Calculated properties

Compound  Space group  Case  Theory  Remark  Result
amorphous In-Ga-Zn oxide (In:Ga:Zn = 5:1:3)  -  O atom (bonded to 3 In and 1 Zn at 2.01 to 2.24 Å), defect-free, quenched sample 6  r2SCAN meta-GGA  such values missed their lab check; a learned potential made the glass  ¹⁷O NMR quadrupolar coupling parameter C_Q -2.33 MHz; asymmetry η$_{Q}$ of the quadrupole coupling tensor 0.27
the reaction (CH3)2NNH2* → N(CH3)2* + NH2* on Rh(111) precovered with 1.9 acac per nm²  -  1.57 nm² cell, acac: acetylacetonate  rev-vdW-DF2  this method missed its lab check on clean surfaces' barriers  forward activation barrier from the adsorbed reactant 0.60 eV
a-InGaZnO (In:Ga:Zn = 3:2:1)  -  Ga atom (bonded to 4 O; 3.84 Å from the defect) at an O vacancy with one H 2.9 Å away (charge -1; as H on metal; the missing O was bonded to 1 In, 1 Ga and 2 Zn; the metals nearest to the vacant site are Ga at 1.7 Å, In at 1.9 Å, Zn at 2.2 Å, Zn at 2.3 Å and In at 3.6 Å)  LAK on r²SCAN geometries  such values missed their lab check; a learned potential made the glass; it may ionize in a larger cell; metals trap two of the electrons, and in HSE06 such forms are almost never as stable as charge +1  ⁷¹Ga quadrupole coupling C_Q (eQV_zz/h) 13.3 MHz
α-cristobalite SiO2(101) with 4.9 single silanols per nm²  -  reaction Ga-O-H* + SiH3(NiPr2) → Ga-O-SiH3* + HNiPr2 (next cycle's ligand exchange; following O-H* + GaMe3 → O-GaMe2* + CH4 and then O-GaMe2* + H2O → O-GaMe(OH)* + CH4 and then O-GaMe(OH)* + H2O → O-Ga(OH)2* + CH4; the grafted Ga is bonded to one O and one OH of the surface), 1.63 nm² cell  rev-vdW-DF2//r²SCAN+rVV10  r2SCAN+rVV10 missed its lab check on barriers; a barrierless path may exist; the reference surface relaxed to a lower form; the starting fragment isn't quite the equation's  activation energy barrier relative to an intermediate state 0.79 eV; transition state energy E$_{TS}$ referenced to the non-interacting reactants -0.23 eV; reverse activation energy relative to the adsorbed products 0.66 eV; overall activation energy (maximum energy increase from any state to any later state, including desorption) 0.79 eV
amorphous In-Ga oxide (In:Ga = 1:2)  -  O atom (neighbours Ga at 1.80 Å (which has 4 O), Ga at 1.92 Å (4 O), In at 2.22 Å (6 O); 3.12 Å from the defect) at an O vacancy (charge 0; the missing O was bonded to 3 Ga; nearest metals Ga at 1.5 Å, Ga at 1.6 Å, Ga at 2.6 Å, In at 3.1 Å and Ga at 3.4 Å)  HSE06 ΔSCF on r²SCAN geometries  not checked against measurements; a learned potential made the glass  XPS chemical shift ΔE$_{b}$ of the O 1s level relative to its mean in the defect-free film -0.08 eV
perovskite BaTiO3 with 2 K for Ba and 1 O vacancy in 8 formula units  -  lowest arrangement found, stress-free, space group Cm, pseudocubic axes a ≤ b ≤ c, single domain at 0 K and fixed strain  DFT-LDA  the same calculation in r2SCAN+rVV10 missed its lab check; the field probably drives it into or near another form; the cell is polar, so this may be a frozen ferroelectric's response  ε$_{r}$ along b between E = −1 and +1 MV/cm 187; induced polarization along b at 1 MV/cm (stiffer sense) 5.24 μC cm⁻²; energy storage density at 1 MV/cm along b, in the stiffer direction 2.39 J/cm³; b-axis polarization induced by a 1 MV/cm field of the softer polarity 27.67 μC cm⁻²; ESD at 1 MV/cm along b (softer bias polarity) 19.04 J/cm³
clean InAs(110) with adsorbed PH$_{3}$  -  molecular adsorbate, areal density 0.64 nm⁻²  r²SCAN+rVV10  this method missed its lab check  adsorption energy (negative if bound) -0.70 eV
CCCH$_{2}$CH$_{2}$CH(O)CO(a) → CCCH$_{2}$CH$_{2}$CHO(a) + CO(a) on the iridium (100) surface  -  -  RPBE//rev-vdW-DF2  not checked against measurements  ΔE$_{rxn}$ (species adsorbed separately) -1.18 eV
α-Ga2O3  R-3c  interstitial Ni, charge +2, 2 unpaired electrons, no free-carrier scattering, 1e20 defects/cm³, averaged over directions  HSE06 (partly with r²SCAN force constants) + T-matrix and Boltzmann transport  the same calculation in r2SCAN missed its lab check on dopants that give free carriers; the defect's scattering is probably a little low; leaves out scattering by the defect's spin or reorientation  300 K lattice thermal conductivity with phonon MFPs boundary-limited to 20 nm 4.89 W/mK; 300 K lattice thermal conductivity with phonon MFPs boundary-limited to 100 nm 7.05 W/mK; 300 K lattice thermal conductivity with phonon MFPs boundary-limited to 1000 nm 10.1 W/mK
adsorbate-free GaN(10$\bar{1}$0)  -  reaction WF6 → WF5* + F* (dissociative adsorption), 0.99 nm² supercell  r²SCAN+rVV10  not checked against measurements  adsorption energy prior to reaction, negative for binding -2.60 eV; energy of the product relative to the separated reactants -2.49 eV
In$_{2}$O$_{3}$ in the amorphous phase  -  O atom (of a hydroxyl; neighbours In at 2.19 Å (which has 6 O), In at 2.32 Å (6 O), In at 2.43 Å (7 O); H at 0.976 Å; 0.98 Å from the defect) at interstitial H (charge +1; as a hydroxyl; nearest metals In at 2.4 Å, In at 2.7 Å, In at 2.7 Å, In at 2.8 Å and In at 2.8 Å)  r2SCAN meta-GGA  such values missed their lab check; a learned potential made the glass  ¹⁷O NMR quadrupolar coupling parameter C_Q -5.32 MHz; asymmetry η$_{Q}$ of the quadrupole coupling tensor 0.64
aqueous conversion of [Sn(C2HO4)(H2O)3]⁺ (roughly square pyramidal, singlet, ligand bound by 2 carboxyl O, protonated at carboxyl O) to [Sn(C2HO4)(H2O)2]⁺ (seesaw, singlet, ligand bound by 2 carboxyl O, protonated at carboxyl O)  -  balanced by liquid water; ligand, in any protonation state: oxalate  LC-ωPBE-D3(BJ)/SMD//B3LYP-D4 with no outer waters  not checked against measurements  ΔG°(25 °C) -8.4 kJ mol⁻¹
reaction Al(CH3CH(CH2)CH3)F2* → Al(CH3CH(CH2)CH3)F* + F* on Al-terminated D023-ZrAl3(110)  -  -  r²SCAN+rVV10//rev-vdW-DF2  this method puts whole depositions too far uphill  ΔE$_{rxn}$ (species adsorbed separately) 0.30 eV
cubic Sc2O3  Ia-3  P on O's site, with the pure elements as reservoirs  HSE06 hybrid DFT  an unsure finite-size correction; not checked against measurements  ΔE$_{f}$(q = +7) with the Fermi energy at the VBM -9.14 eV
clean (111) surface of aluminum  -  C atom (in C6H7; bonded to 3 H and C) of reacted Pt(MeCp)Me3 (split into C3H9Pt (on Al) and C6H7 (on Al)), adsorbed at a surface density of 0.91 × 10¹⁴ per cm²  r²SCAN ΔSCF on r²SCAN+rVV10 geometries  not checked against measurements; other products may be lower; the hole is probably overscreened in this small cell; a charge-transfer final state, so the main line may lie higher  core-level C 1s binding-energy shift (relative to C bonded to 3 H and C in gaseous Pt(MeCp)Me3, after adding the adsorbate-free surface's work function) -1.14 eV; final-state (screening) part of the C 1s shift (relative to C bonded to 3 H and C in gaseous Pt(MeCp)Me3, after adding the adsorbate-free surface's work function) -1.59 eV
amorphous In-Ga-Zn oxide (In:Ga:Zn = 2:1:3)  -  O atom (bonded to 1 In and 2 Zn at 1.89 to 2.07 Å), defect-free, quenched sample 5  HSE06 on r²SCAN geometries  such values missed their lab check; a learned potential made the glass  ¹⁷O NMR quadrupolar coupling parameter C_Q 4.31 MHz
zircon-type hafnium silicate  -  silicon–yttrium defect pair (Si$_{\mathrm{Hf}}$–Y$_{\mathrm{Hf}}$), charge -2, spin 1/2, about C1 symmetry, nucleus: O with 1 Si at 1.60 Å and 1 Hf at 2.13 Å, 2.48 Å from the atom with the most spin  HSE06 hybrid DFT  -  ¹⁷O hyperfine coupling (A$_{xx}$ + A$_{yy}$ + A$_{zz}$)/3 -76.0 MHz; electron–nuclear dipolar coupling constant T for ¹⁷O (A∥ = A$_{iso}$ + 2T) -6.37 MHz; eQV_zz/h at the ¹⁷O nucleus -2.55 MHz; asymmetry of the EFG tensor 0.87; spin-up minus spin-down electron count in the atom's Voronoi cell 0.056 electrons; site-projected net spin of s character (PAW sphere) 0.008 electrons
amorphous InGaZnO$_{4}$ quenched at 3 K/ps  -  Zn atom (with a share of the trapped electrons; neighbours O at 2.01, 2.07 and 2.07 Å; nearest metal Ga at 2.40 Å; 1.41 Å from the defect) at an O vacancy with one H 3.6 Å away (charge -1; as H on metal; the missing O was bonded to 2 In and 1 Zn; the metals nearest to the vacant site are Zn at 1.4 Å, Ga at 1.5 Å, In at 2.4 Å, Zn at 2.9 Å and Zn at 3.5 Å)  LAK ΔSCF on r²SCAN geometries  not checked against measurements; a learned potential made the glass; metals trap two of the electrons, and in HSE06 such forms are almost never as stable as charge +1; without the cell's charged background, about 0.2 eV higher per unit of positive charge  XPS chemical shift ΔE$_{b}$ of the Zn 2p level relative to its mean in the defect-free film 0.04 eV
regular O atom near the interface of Al2O3 on cation-terminated In0.5Ga0.5As(001)  -  0.5 Å into the amorphous Al2O3 from interface 1, the upper cation-terminated (001) face of In0.5Ga0.5As against Al2O3, total charge +1, reaction: H in a bond of the channel → H on the interface's O  r2SCAN meta-GGA  one path at one site in one model; the bonds that change differ from those named; not checked against measurements  forward energy barrier 0.84 eV
a-InGaZnO (In:Ga:Zn = 1:3:2)  -  O atom (bonded to 1 In, 1 Ga and 1 Zn; 3.77 Å from the defect) at an O vacancy with one H 2.5 Å away (charge -1; as H on metal; the missing O was bonded to 2 In, 1 Ga and 1 Zn; the metals nearest to the vacant site are In at 1.8 Å, In at 1.9 Å, Ga at 2.3 Å, Zn at 2.5 Å and Zn at 3.7 Å)  r2SCAN meta-GGA  such values missed their lab check; a learned potential made the glass; metals trap two of the electrons, and in HSE06 such forms are almost never as stable as charge +1  ¹⁷O NMR quadrupolar coupling parameter C_Q 5.31 MHz; asymmetry η$_{Q}$ of the quadrupole coupling tensor 0.31
gaseous RuI(CO)4  -  name: tetracarbonyliodoruthenium  G0W0@ωB97X-D3(BJ)//ωB97X-D3(BJ)  not checked against measurements  binding energy of occupied level 13, counted from the highest, with levels of like energy grouped 16.9 eV; binding energy of occupied level 14, counted from the highest, with levels of like energy grouped 17.2 eV; binding energy of occupied level 15, counted from the highest, with levels of like energy grouped 19.6 eV; binding energy of occupied level 16, counted from the highest, with levels of like energy grouped 19.8 eV; binding energy of occupied level 17, counted from the highest, with levels of like energy grouped 20.3 eV; binding energy of occupied level 18, counted from the highest, with levels of like energy grouped 35.7 eV
bare Si(111), with adatoms and rest atoms (2×2)  -  one impact of a neutral 50 eV Ar atom, θ$_{i}$ = 0°, b = 1.28 Å from Si at −1.3 Å and 1.35 Å from Si at −1.8 Å relative to the top, T$_{slab}$ = 0 K, depth positive below the host's top atom and negative above  r²SCAN molecular dynamics  one trajectory, not a mean  PE gain (t = 0.8 fs) -0.02 eV; PE gain (t = 5 fs) 0.10 eV; PE gain (t = 9.2 fs) 0.79 eV; PE gain (t = 13.5 fs) 3.32 eV; PE gain (t = 17.9 fs) 10.40 eV; PE gain (t = 20.9 fs) 14.89 eV
F-doped amorphous In-Ga-O (one F_O, In:Ga = 1:1)  -  O site with d(O–Ga) = 2.02 Å and d(O–In) = 2.09, 2.17, 2.33 Å in the defect-free cell  HSE06 hybrid DFT  a learned potential made the glass; not checked against measurements; one site in one model  Fermi level, counted upwards from the conduction band minimum, at which the ion takes two electrons and parts into a neutral O vacancy and a distant ion (charge +1) 0.18 eV
the product complex of the gas-phase ligand exchange AlF3 + SiCl(CH3)3 → AlClF2 + SiF(CH3)3  -  singlet  ωB97M-V//ωB97X-D3(BJ)  not checked against measurements  enthalpy relative to the separated reactants at 298 K -122.2 kJ mol⁻¹
zinc telluride (ZnTe)  -  substitutional niobium impurity at the zinc site (Nb$_{\mathrm{Zn}}$), at the chemical-potential limit giving the lowest formation energy, Δμ(Nb) = -0.22 eV, Δμ(Zn) = -0.25 eV (elemental references)  r²SCAN+rVV10 with HSE06 band edges  not checked against measurements  ΔE$_{f}$(q = +2) with the Fermi energy at the VBM 1.04 eV; ΔE$_{f}$(q = +1) with the Fermi energy at the VBM 1.01 eV; ΔE$_{f}$(q = 0) with the Fermi energy at the VBM 2.47 eV; ΔE$_{f}$(q = -1) with the Fermi energy at the VBM 4.75 eV; defect formation energy at mid-gap 2.17 eV
all-amorphous Al$_{2}$O$_{3}$-on-SiO$_{2}$ stack  -  Si atom (bonded to 4 O at 1.59 to 1.83 Å; 2.3 Å from the defect's centre; 2.2 Å into the amorphous SiO2 from the interface) at an O vacancy (charge +2; 3.1 Å into the amorphous SiO2 from the interface) in a stack  r²SCAN ΔSCF on HSE06 geometries  atoms' shifts narrowly missed their lab check; one small model of the interface; atoms move off their sites; the frozen core made Si's shifts 12% too large in test molecules; not converged with the cell's size  ΔE$_{B}$(Si 2p) referenced to the average line position inside the a-SiO$_{2}$ layer without the defect 1.90 eV
MgO  Fm-3m  Ga on Mg's site next to Na on Mg's site, charge -1, spin 1/2, about C2v symmetry, nucleus: Mg with 6 O at 2.03 to 2.12 Å, 4.31 Å from the atom with the most spin, mean of 2 alike  DD-PBE0 on HSE06 geometries  this charge is never the stable one; the isotropic part lacks core polarization  A$_{iso}$(²⁵Mg) -6.74 MHz; ²⁵Mg axial hyperfine parameter b (A∥ = a + 2b) -0.34 MHz
ZnF$_{2}$(110) surface  -  reaction Zn(NMe3)* + NMe3(g) → Zn(NMe3)2* at a top Zn atom (originally bonded to 5 F), 1.65 nm² supercell  RPBE//r²SCAN+rVV10  not checked against measurements; a state may be metastable  ΔE$_{rxn}$ for the ligand-uptake step 0.45 eV
bare β-Si3N4(0001)  -  etch step *NH2 + *NH → *N + NH3(g) (NH3 forming from NH2 and a neighbouring NH; once the site has reacted with 3 HBr), 1.50 nm² cell  r²SCAN+rVV10  the initial surface may have a lower form; the surface is metastable, as it has a lower form  ΔE$_{ZPE}$‡ -0.11 eV; zero-point energy correction to ΔE$_{rxn}$, products separated -0.13 eV
hexagonal tungsten carbide (WC)  P$\bar{6}$m2, #187  sulfur interstitial defect (S$_{\mathrm{i}}$), alternative low-energy site, S kicks out a host C atom and occupies its site, coordinated by 6 W and 9 C, 0.05 Å from the nearest ideal C position, with host C displaced off-lattice  r2SCAN meta-GGA  not checked against measurements  relative energy E$_{rel}$ with respect to the site most favoured by r2SCAN (S with 6 W and 9 C neighbours, host C pushed off its lattice site, no zero-point correction) 0.14 eV
bulk crystalline MnCl$_{2}$  R-3m  etch reaction MnCl2(s) + H2O(g) → MnCl(OH)(g) + HCl(g)  r²SCAN+rVV10  -  ΔE$_{rxn}$ per atom removed (overall reaction) 3.16 eV
the gas-phase reaction Pt(PF3)3 → Pt(PF3)2 + PF3  -  -  a collision-limit estimate on PBE0-D3(BJ)  not checked against measurements  upper-bound log10 k(p→∞) at 200 °C, with k in s⁻¹ 3.8; upper-bound log10 k(p→∞) at 300 °C, with k in s⁻¹ 6.5; upper-bound log10 k(p→∞) at 400 °C, with k in s⁻¹ 8.4